Relaxed structures from a DFT study of C on As's site next to Te on As's site in GaAs (F-43m)

They can include metastable forms, forms that only their symmetry keeps from distorting, and reference structures, such as a clean host or a free molecule. Many lattices were held, and may come from another functional. Learned potentials proposed many of the starting structures, and made any amorphous part.

A supercell with the defect (106 As, 1 C, 108 Ga and 1 Te atoms), relaxed in r2SCAN:
216
Lattice="0 0 -17.0037 17.0042 0 0 0 -17.0043 0" pbc="T T T"
Ga 2.831 -14.191 -16.995
Ga 5.666 -11.348 -17.001
Ga 8.519 -8.52 -16.998
Ga 11.347 -5.666 -17.001
Ga 14.19 -2.832 -16.995
Ga 5.769 -5.769 -16.889
As 1.393 -15.649 -15.656
As 15.648 -1.394 -15.656
As 7.078 -15.588 -15.589
As 12.759 -15.591 -15.591
As 4.246 -12.757 -15.588
As 9.919 -12.756 -15.589
As 15.59 -12.759 -15.591
As 1.414 -9.92 -15.588
As 7.083 -9.923 -15.587
As 12.756 -9.919 -15.589
As 4.232 -7.104 -15.565
As 9.922 -7.084 -15.587
As 15.587 -7.078 -15.589
As 1.403 -4.178 -15.641
As 7.103 -4.232 -15.565
As 12.756 -4.246 -15.588
As 4.178 -1.403 -15.641
As 9.92 -1.414 -15.588
Ga 2.824 -16.978 -14.181
Ga 0.004 -14.212 -14.213
Ga 5.665 -14.168 -14.169
Ga 11.34 -14.176 -14.174
Ga 2.829 -11.344 -14.171
Ga 8.504 -11.34 -14.168
Ga 14.175 -11.341 -14.174
Ga -0.001 -8.495 -14.175
Ga 5.668 -8.518 -14.153
Ga 11.34 -8.505 -14.168
Ga 8.518 -5.668 -14.153
Ga 14.168 -5.665 -14.169
Ga 2.824 -5.609 -14.205
Ga 5.609 -2.824 -14.205
Ga 11.343 -2.829 -14.171
Ga 16.977 -2.824 -14.181
Ga 8.494 0 -14.175
Ga 14.212 -0.004 -14.213
As 4.247 -15.583 -12.753
As 9.917 -15.59 -12.756
As 15.59 -15.59 -12.761
As 1.408 -12.775 -12.775
As 7.084 -12.754 -12.752
As 12.754 -12.754 -12.755
As 9.919 -9.92 -12.753
As 15.59 -9.918 -12.756
As 1.419 -7.058 -12.779
As 7.084 -7.084 -12.751
As 12.753 -7.084 -12.752
As 4.242 -4.242 -12.753
As 15.582 -4.247 -12.753
As 1.412 -1.412 -12.765
As 7.058 -1.419 -12.779
As 12.774 -1.409 -12.774
As 4.243 -9.926 -12.747
As 9.926 -4.244 -12.747
Ga 2.827 -14.171 -11.338
Ga 8.501 -14.174 -11.335
Ga 14.174 -14.174 -11.34
Ga 0.001 -11.345 -11.346
Ga 5.665 -11.341 -11.33
Ga 11.338 -11.338 -11.336
Ga 2.827 -8.49 -11.346
Ga 8.503 -8.504 -11.334
Ga 14.173 -8.502 -11.335
Ga -0.001 -5.66 -11.341
Ga 5.663 -5.664 -11.337
Ga 11.341 -5.666 -11.33
Ga 2.82 -2.82 -11.338
Ga 8.49 -2.827 -11.346
Ga 14.171 -2.827 -11.338
Ga 0.001 -0.001 -11.34
Ga 5.66 0.001 -11.341
Ga 11.344 -0.001 -11.346
As 1.414 -15.588 -9.919
As 7.08 -15.59 -9.92
As 12.754 -15.589 -9.919
As 4.245 -12.757 -9.919
As 9.918 -12.754 -9.919
As 15.589 -12.755 -9.919
As 1.414 -9.917 -9.919
As 7.084 -9.92 -9.918
As 12.753 -9.918 -9.919
As 4.245 -7.081 -9.92
As 9.919 -7.084 -9.919
As 15.59 -7.08 -9.92
As 1.413 -4.246 -9.919
As 7.081 -4.246 -9.92
As 12.757 -4.246 -9.918
As 4.245 -1.414 -9.919
As 9.917 -1.415 -9.919
As 15.588 -1.414 -9.919
Ga -0.001 -14.174 -8.496
Ga 5.661 -14.174 -8.499
Ga 11.335 -14.172 -8.502
Ga 2.825 -11.351 -8.496
Ga 8.501 -11.338 -8.5
Ga 14.172 -11.336 -8.502
Ga 0 -8.491 -8.493
Ga 5.663 -8.503 -8.505
Ga 11.338 -8.501 -8.5
Ga 2.826 -5.665 -8.502
Ga 8.503 -5.664 -8.505
Ga 14.174 -5.662 -8.499
Ga 0.004 -2.824 -8.496
Ga 5.664 -2.826 -8.501
Ga 11.351 -2.826 -8.496
Ga 2.823 -0.004 -8.496
Ga 8.49 0 -8.493
Ga 14.173 0.001 -8.496
As 4.239 -15.586 -7.082
As 9.917 -15.589 -7.083
As 15.588 -15.589 -7.08
As 1.418 -12.777 -7.062
As 7.082 -12.756 -7.085
As 12.752 -12.752 -7.086
As 4.248 -9.928 -7.091
As 9.918 -9.918 -7.084
As 15.589 -9.917 -7.083
As 1.408 -7.059 -7.063
As 7.085 -7.085 -7.088
As 12.755 -7.083 -7.085
As 4.245 -4.245 -7.088
As 9.927 -4.248 -7.091
As 15.586 -4.24 -7.082
As 1.414 -1.414 -7.07
As 7.059 -1.409 -7.063
As 12.777 -1.419 -7.062
Ga 11.343 -17.002 -5.667
Ga 8.496 -14.174 -5.664
Ga 14.17 -14.17 -5.669
Ga 5.66 -11.346 -5.665
Ga 11.335 -11.336 -5.666
Ga 17.002 -11.343 -5.667
Ga 2.823 -8.517 -5.686
Ga 8.502 -8.502 -5.666
Ga 14.174 -8.497 -5.664
Ga 5.662 -5.663 -5.687
Ga 11.345 -5.661 -5.665
Ga 2.839 -2.839 -5.653
Ga 8.517 -2.823 -5.686
Ga 5.619 -16.996 -5.634
Ga 16.997 -16.997 -5.64
Ga 2.821 -14.216 -5.621
Ga 16.996 -5.62 -5.635
Ga 14.216 -2.821 -5.621
As 12.756 -15.587 -4.251
As 15.587 -12.756 -4.251
As 1.413 -9.921 -4.25
As 7.083 -9.923 -4.251
As 4.258 -7.108 -4.277
As 9.922 -7.083 -4.251
As 7.107 -4.259 -4.277
As 9.921 -1.414 -4.25
As 1.426 -15.656 -4.18
As 7.074 -15.589 -4.246
As 4.242 -12.761 -4.247
As 9.918 -12.756 -4.25
As 12.755 -9.918 -4.25
As 15.589 -7.074 -4.246
As 1.372 -4.158 -4.194
As 12.761 -4.242 -4.247
As 4.157 -1.373 -4.194
As 15.655 -1.426 -4.18
Ga 2.71 -5.766 -2.964
Ga 5.766 -2.71 -2.965
Ga 8.513 -16.989 -2.834
Ga 14.191 -16.997 -2.841
Ga 5.618 -14.214 -2.827
Ga 11.344 -14.17 -2.834
Ga 16.997 -14.192 -2.841
Ga 8.492 -11.351 -2.83
Ga 2.82 -11.349 -2.832
Ga 14.17 -11.345 -2.834
Ga 5.659 -8.519 -2.831
Ga 11.351 -8.492 -2.83
Ga 16.989 -8.514 -2.834
Ga 8.519 -5.659 -2.831
Ga 14.213 -5.619 -2.827
Ga 11.349 -2.821 -2.832
Ga 0.209 -2.584 -2.584
Ga 2.583 -0.209 -2.585
As 4.171 -15.648 -1.432
As 9.925 -15.581 -1.415
As 15.639 -15.64 -1.411
As 1.413 -12.767 -1.417
As 7.059 -12.778 -1.422
As 12.776 -12.777 -1.413
As 4.246 -9.93 -1.417
As 9.93 -9.93 -1.421
As 15.581 -9.925 -1.415
As 1.387 -7.094 -1.405
As 7.101 -7.101 -1.429
As 12.778 -7.06 -1.422
Te 4.197 -4.198 -1.398
As 9.929 -4.247 -1.417
As 15.648 -4.171 -1.432
C 1.378 -1.378 -1.412
As 7.094 -1.388 -1.405
As 12.766 -1.413 -1.417
Ga 0.19 -0.191 -0.231
Ga 2.47 -2.471 -0.11
Ga 5.63 -16.979 0
Ga 8.496 -14.172 -0.001
Ga 14.21 -14.211 -0.005
Ga 11.352 -11.353 -0.001
Ga 0.003 -11.345 -0.006
Ga 2.829 -8.514 -0.011
Ga 14.172 -8.497 -0.001
Ga 16.978 -5.631 0
Ga 8.513 -2.829 -0.011
Ga 11.345 -0.003 -0.006

A supercell with the defect (218 As, 1 C, 220 Ga and 1 Te atoms), relaxed in r2SCAN:
440
Lattice="8.5021 17.0043 -14.1698 -17.0042 -14.1703 -8.5019 -5.6681 22.6724 5.6679" pbc="T T T"
As -7.112 4.194 -21.321
Ga -8.498 5.634 -19.873
Ga -5.669 8.498 -19.838
Ga -8.502 11.334 -19.838
As -9.918 4.248 -18.428
As -7.09 7.068 -18.438
As -9.92 9.917 -18.422
As -4.252 9.917 -18.42
As -7.085 12.753 -18.421
As -9.921 15.58 -18.419
Ga -11.7 23.035 -17.111
Ga -11.337 0.004 -17.005
Ga -8.501 2.833 -17.009
Ga -11.335 5.666 -17.009
Ga -5.671 5.669 -17.006
Ga -8.501 8.494 -17.011
Ga -2.835 8.501 -17.002
Ga -11.336 11.335 -17.005
Ga -5.667 11.335 -17.003
Ga 0.001 11.336 -17.003
Ga -8.499 14.166 -17.002
Ga -2.83 14.168 -17.001
Ga -11.342 16.996 -17.014
Ga -5.656 16.993 -16.999
Ga -8.402 19.738 -16.888
As -12.752 -1.415 -15.587
As -9.918 1.419 -15.586
As -12.751 4.251 -15.586
As -7.087 4.251 -15.589
As -9.921 7.083 -15.589
As -4.254 7.084 -15.587
As -12.754 9.919 -15.587
As -7.087 9.915 -15.59
As -1.418 9.918 -15.586
As -9.919 12.753 -15.588
As -4.251 12.753 -15.587
As 1.419 12.754 -15.588
As -12.756 15.588 -15.588
As -7.086 15.588 -15.586
As -1.416 15.588 -15.586
As 4.262 15.59 -15.588
As -9.941 18.404 -15.565
As -4.251 18.423 -15.585
As -12.769 21.326 -15.637
As -7.07 21.276 -15.563
As -9.992 24.104 -15.64
Ga -11.336 -2.833 -14.17
Ga -8.503 0.002 -14.169
Ga -11.335 2.835 -14.169
Ga -5.669 2.836 -14.171
Ga -14.17 5.668 -14.17
Ga -8.503 5.668 -14.171
Ga -2.835 5.668 -14.17
Ga -11.337 8.502 -14.17
Ga -5.668 8.502 -14.17
Ga 0.001 8.503 -14.168
Ga -14.17 11.336 -14.169
Ga -8.502 11.335 -14.171
Ga -2.834 11.336 -14.169
Ga 2.838 11.339 -14.168
Ga -11.337 14.169 -14.171
Ga -5.666 14.17 -14.168
Ga 0.003 14.171 -14.169
Ga 5.687 14.173 -14.161
Ga -14.172 17.011 -14.172
Ga -8.502 16.993 -14.155
Ga -2.831 17.004 -14.167
Ga 2.84 17.001 -14.175
Ga -5.657 19.838 -14.155
Ga 0.001 19.837 -14.171
Ga -11.349 19.895 -14.201
Ga -14.198 22.685 -14.18
Ga -8.561 22.686 -14.201
Ga -2.833 22.672 -14.171
Ga -11.348 25.535 -14.181
Ga -5.676 25.508 -14.172
Ga -8.504 28.344 -14.168
As -12.754 -4.252 -12.753
As -9.918 -1.417 -12.752
As -12.753 1.417 -12.753
As -7.084 1.418 -12.752
As -9.917 4.251 -12.752
As -4.252 4.251 -12.754
As -7.087 7.085 -12.755
As -1.418 7.084 -12.754
As -15.589 9.92 -12.752
As -9.92 9.919 -12.753
As -4.252 9.919 -12.753
As 1.418 9.919 -12.752
As -12.753 12.754 -12.752
As -7.085 12.753 -12.755
As -1.416 12.754 -12.753
As 4.254 12.757 -12.755
As -15.584 15.589 -12.753
As -4.251 15.588 -12.753
As 1.419 15.589 -12.753
As 7.141 15.612 -12.818
As -12.751 18.444 -12.778
As -7.086 18.421 -12.752
As -1.416 18.422 -12.752
As 4.254 18.418 -12.758
As -15.591 21.258 -12.752
As -9.927 21.261 -12.754
As 1.417 21.254 -12.755
As 7.087 21.25 -12.756
As -12.757 24.094 -12.765
As -7.11 24.086 -12.776
As -1.417 24.089 -12.753
As 4.251 24.087 -12.753
As -9.921 26.927 -12.752
As -4.253 26.922 -12.754
As 1.417 26.923 -12.754
As -7.084 29.757 -12.751
As -12.757 7.085 -12.749
As -9.923 15.583 -12.749
As -4.247 21.258 -12.747
Ga 5.701 17 -11.372
Ga -14.178 -8.509 -11.331
Ga -11.337 -5.67 -11.335
Ga -14.171 -2.834 -11.336
Ga -8.501 -2.834 -11.333
Ga -11.336 0.001 -11.336
Ga -5.667 0.002 -11.334
Ga -14.17 2.835 -11.339
Ga -8.501 2.835 -11.335
Ga -11.333 5.669 -11.338
Ga -5.669 5.669 -11.337
Ga -14.178 8.502 -11.329
Ga -8.502 8.502 -11.336
Ga -2.834 8.502 -11.336
Ga -11.336 11.336 -11.335
Ga -5.668 11.336 -11.336
Ga 0.001 11.337 -11.335
Ga -14.171 14.171 -11.334
Ga -8.502 14.168 -11.334
Ga -2.832 14.17 -11.335
Ga 2.838 14.172 -11.336
Ga -17.004 17.004 -11.334
Ga -11.341 17.016 -11.345
Ga -5.667 17.003 -11.334
Ga 0.002 17.004 -11.335
Ga -14.171 19.843 -11.34
Ga -8.504 19.841 -11.338
Ga -2.832 19.838 -11.333
Ga 2.837 19.835 -11.339
Ga -11.347 22.683 -11.339
Ga -5.68 22.676 -11.344
Ga 0.001 22.671 -11.337
Ga 5.671 22.668 -11.339
Ga -8.506 25.508 -11.34
Ga -2.834 25.507 -11.336
Ga 2.834 25.505 -11.337
Ga -5.667 28.342 -11.335
Ga -0.002 28.339 -11.337
Ga -2.827 31.184 -11.334
As -15.588 -9.931 -9.918
As -12.755 -7.088 -9.921
As -15.587 -4.252 -9.919
As -9.92 -4.252 -9.919
As -12.753 -1.416 -9.92
As -7.081 -1.417 -9.916
As -15.587 1.416 -9.922
As -9.918 1.417 -9.919
As -4.25 1.417 -9.917
As -12.749 4.25 -9.924
As -7.084 4.251 -9.917
As -1.417 4.25 -9.919
As -15.606 7.09 -9.902
As -9.919 7.085 -9.918
As -4.252 7.085 -9.921
As 1.417 7.08 -9.915
As -12.755 9.919 -9.918
As -7.085 9.919 -9.919
As -1.417 9.918 -9.919
As -15.588 12.753 -9.918
As -9.919 12.753 -9.917
As -4.251 12.754 -9.92
As 1.419 12.754 -9.919
As -12.753 15.592 -9.923
As -7.087 15.587 -9.92
As -1.416 15.588 -9.919
As 4.268 15.592 -9.935
As -15.586 18.422 -9.919
As -9.922 18.423 -9.922
As -4.252 18.421 -9.919
As 1.419 18.421 -9.919
As -12.754 21.257 -9.92
As -7.088 21.256 -9.921
As -1.416 21.255 -9.918
As 4.25 21.254 -9.921
As -9.92 24.09 -9.921
As -4.256 24.09 -9.923
As 1.417 24.089 -9.919
As -7.085 26.923 -9.921
As -1.417 26.924 -9.918
As 4.251 26.923 -9.92
As -4.247 29.76 -9.918
As 1.411 29.752 -9.918
As -1.4 32.61 -9.923
As 4.22 32.584 -9.906
As 1.471 35.5 -9.939
Ga -17 -8.509 -8.506
Ga -14.17 -5.671 -8.502
Ga -17.005 -2.836 -8.503
Ga -11.336 -2.834 -8.502
Ga -14.171 0 -8.504
Ga -8.5 0.001 -8.501
Ga -17.01 2.839 -8.522
Ga -11.334 2.835 -8.503
Ga -5.667 2.835 -8.5
Ga -14.158 5.676 -8.518
Ga -8.501 5.669 -8.502
Ga -2.835 5.668 -8.502
Ga -17.044 8.509 -8.476
Ga -11.335 8.504 -8.502
Ga -5.668 8.502 -8.502
Ga 0 8.502 -8.502
Ga -14.174 11.335 -8.5
Ga -8.501 11.337 -8.501
Ga -2.834 11.336 -8.502
Ga 2.835 11.337 -8.5
Ga -17.009 14.166 -8.499
Ga -11.336 14.172 -8.502
Ga -5.668 14.17 -8.503
Ga 0.002 14.17 -8.502
Ga -14.172 17.005 -8.5
Ga -8.504 17.005 -8.503
Ga -2.834 17.004 -8.502
Ga 2.843 17.004 -8.509
Ga -11.338 19.84 -8.502
Ga -5.668 19.839 -8.503
Ga 0.001 19.838 -8.501
Ga -8.504 22.674 -8.502
Ga -2.836 22.672 -8.503
Ga 2.835 22.671 -8.503
Ga -5.668 25.508 -8.501
Ga 0 25.507 -8.502
Ga -2.833 28.342 -8.501
Ga 2.833 28.339 -8.503
Ga -0.001 31.18 -8.502
Ga 2.805 34.048 -8.502
As -12.756 -9.923 -7.085
As -15.588 -7.087 -7.085
As -9.92 -7.087 -7.087
As -18.421 -4.252 -7.085
As -12.753 -4.252 -7.086
As -15.586 -1.417 -7.085
As -9.919 -1.417 -7.087
As -18.412 1.397 -7.108
As -12.754 1.417 -7.087
As -7.084 1.417 -7.085
As -15.568 4.242 -7.11
As -9.919 4.25 -7.085
As -4.251 4.252 -7.084
As -12.753 7.086 -7.084
As -7.086 7.085 -7.084
As -1.418 7.084 -7.087
As -15.595 9.918 -7.082
As -9.919 9.92 -7.085
As -4.251 9.919 -7.084
As 1.417 9.919 -7.085
As -18.427 12.747 -7.082
As -12.754 12.753 -7.085
As -7.085 12.754 -7.084
As -1.417 12.754 -7.086
As -15.589 15.584 -7.085
As -9.918 15.587 -7.083
As -4.252 15.587 -7.086
As 1.421 15.589 -7.089
As -12.754 18.421 -7.084
As -7.087 18.421 -7.087
As -1.418 18.421 -7.086
As -9.919 21.255 -7.085
As -4.252 21.255 -7.085
As 1.417 21.255 -7.084
As -7.085 24.09 -7.086
As -1.417 24.09 -7.086
As -4.25 26.924 -7.085
As 1.418 26.924 -7.083
As -1.415 29.758 -7.084
As 1.417 32.597 -7.088
As -18.509 7.132 -7.034
Ga -19.964 2.738 -5.798
Ga -16.907 5.793 -5.799
Ga -11.337 -5.67 -5.668
Ga -14.17 -2.837 -5.668
Ga -8.501 -2.833 -5.667
Ga -17.012 -0.015 -5.666
Ga -11.334 0 -5.669
Ga -5.663 0.002 -5.666
Ga -14.157 2.842 -5.667
Ga -8.5 2.834 -5.668
Ga -2.833 2.835 -5.667
Ga -11.331 5.672 -5.672
Ga -5.668 5.668 -5.667
Ga -0.002 5.664 -5.667
Ga -14.163 8.515 -5.669
Ga -8.502 8.503 -5.668
Ga -2.834 8.5 -5.668
Ga 2.834 8.501 -5.668
Ga -17.045 11.302 -5.66
Ga -11.333 11.339 -5.668
Ga -5.668 11.338 -5.666
Ga 0 11.336 -5.668
Ga -14.18 14.161 -5.666
Ga -8.501 14.171 -5.666
Ga -2.834 14.17 -5.669
Ga 2.835 14.171 -5.668
Ga -11.338 17.004 -5.666
Ga -5.669 17.005 -5.668
Ga 0.001 17.004 -5.669
Ga -8.502 19.839 -5.667
Ga -2.833 19.838 -5.668
Ga -5.669 22.673 -5.667
Ga -0.001 22.672 -5.667
Ga -8.502 25.507 -5.668
Ga -2.834 25.507 -5.667
Ga -5.669 28.34 -5.667
Ga 0.001 28.342 -5.667
Ga -2.833 31.174 -5.665
Ga -0.003 34.011 -5.668
Ga -20.087 8.298 -5.421
As -9.919 -4.252 -4.251
As -12.748 -1.421 -4.253
As -7.084 -1.417 -4.252
As -15.573 1.402 -4.263
As -9.92 1.417 -4.252
As -4.248 1.416 -4.25
As -7.085 4.25 -4.25
As -12.748 4.253 -4.252
As -9.919 7.085 -4.251
As 1.416 7.083 -4.252
As -18.497 9.865 -4.268
As -12.749 9.925 -4.251
As -7.085 9.92 -4.251
As -1.417 9.918 -4.252
As -15.606 12.734 -4.254
As -9.918 12.755 -4.25
As 1.417 12.754 -4.253
As -12.758 15.583 -4.251
As -1.419 15.588 -4.252
As -4.253 18.422 -4.253
As 1.416 18.422 -4.251
As -7.085 21.255 -4.25
As -1.42 21.256 -4.251
As -4.251 24.089 -4.251
As -1.416 26.924 -4.25
As -1.415 4.248 -4.249
Te -18.476 4.305 -4.232
C -21.295 7.124 -4.246
As -15.581 7.115 -4.237
As -4.251 7.084 -4.249
As -4.251 12.758 -4.247
As -7.084 15.589 -4.249
As -9.92 18.421 -4.249
As -1.417 32.591 -4.249
Ga -22.486 8.315 -3.062
Ga -5.661 -2.827 -2.829
Ga -8.5 0 -2.835
Ga -2.814 0.006 -2.84
Ga -11.333 2.832 -2.833
Ga -5.663 2.832 -2.834
Ga -0.005 2.814 -2.839
Ga -14.162 5.674 -2.844
Ga -8.5 5.668 -2.835
Ga -2.832 5.664 -2.834
Ga -17.044 8.531 -2.834
Ga -11.335 8.504 -2.835
Ga -5.668 8.501 -2.834
Ga -0.001 8.5 -2.834
Ga -19.841 11.317 -2.824
Ga -14.176 11.336 -2.835
Ga -8.501 11.338 -2.834
Ga -2.835 11.334 -2.837
Ga -17.008 14.166 -2.833
Ga -11.336 14.171 -2.833
Ga -5.667 14.178 -2.827
Ga -0.002 14.17 -2.838
Ga -14.17 17.004 -2.833
Ga -8.501 17.007 -2.831
Ga -2.838 17.005 -2.835
Ga -11.327 19.842 -2.824
Ga -5.664 19.844 -2.828
Ga 0 19.842 -2.834
Ga -8.499 22.675 -2.828
Ga -2.841 22.668 -2.828
Ga -5.67 25.504 -2.83
Ga -0.003 25.506 -2.831
Ga -2.837 28.331 -2.825
As -7.085 1.417 -1.418
As -1.369 1.369 -1.409
As -4.235 4.234 -1.415
As -9.92 4.251 -1.419
As -12.754 7.087 -1.417
As -7.082 7.081 -1.416
As -1.417 7.084 -1.416
As -15.593 9.918 -1.419
As -9.918 9.919 -1.418
As -4.251 9.919 -1.417
As -1.416 12.748 -1.422
As -12.755 12.752 -1.419
As -7.084 12.755 -1.415
As -9.919 15.588 -1.417
As -4.256 15.606 -1.399
As -12.752 18.421 -1.417
As -7.087 18.428 -1.415
As -1.423 18.427 -1.421
As -9.9 21.254 -1.397
As -4.254 21.257 -1.403
As -7.082 24.088 -1.412
As -1.425 24.092 -1.417
As -4.25 26.905 -1.4
As -1.418 29.755 -1.417
Ga -2.802 2.801 -0.005
Ga -5.659 5.659 -0.002
Ga -8.501 8.501 -0.001
Ga -2.834 8.5 -0.001
Ga -11.337 11.337 -0.001
Ga -5.668 11.336 -0.001
Ga -14.171 14.17 0.001
Ga -8.501 14.174 0.002
Ga -2.841 14.158 -0.015
Ga -11.331 17.008 0.003
Ga -5.674 17.044 0.027
Ga -8.465 19.848 0.04
Ga -2.829 19.834 0.015
Ga -5.675 22.679 0.029
Ga -2.845 25.469 0.04
As -9.919 12.754 1.416
As -4.253 12.753 1.418
As -12.752 15.588 1.415
As -7.085 15.595 1.421
As -9.915 18.426 1.42
As -4.298 18.51 1.468
As -7.024 21.244 1.482
As -4.24 24.027 1.482
Ga -2.837 11.332 2.83
Ga -5.682 14.162 2.833
Ga -8.468 17.045 2.841
Ga -5.464 20.087 3.08
